Simulation summary

transition-state theory on rev-vdW-DF2//r²SCAN+rVV10 (no better than guessing on published processes) predicts that the initial uptake of pentakis(dimethylamido)tantalum with no inhibitor on TiN(111) with a monolayer of O occupying the next N sites and an H:O ratio of 1:3 in that layer, versus amorphous SiO2 with 4.1 OH per nm² (p_precursor = 10 Pa) (remark: this method missed its lab check on sticking probabilities; first steps on ideal surfaces, not a film's selectivity; one patch of a glass that a learned potential made; the slab has a lower form; this approach missed its lab check on selectivity; uptake on oxidised TiN is rough) has a log₁₀(r(oxidised TiN)/r(SiO2)), T = 150 °C of -17.8, a log₁₀(r(oxidised TiN)/r(SiO2)), T = 250 °C of -16.3 and a log₁₀(r(oxidised TiN)/r(SiO2)), T = 350 °C of -15.2.